* Ni3Ru4Ir (P2/m, monoclinic): r2SCAN average nearest-neighbor distance at the 12-coordinate Ir site 2.619 Å
* Ir2Cu4Al (C2/m): PBEsol average nearest-neighbor distance at the 12-coordinate Ir site 2.636 Å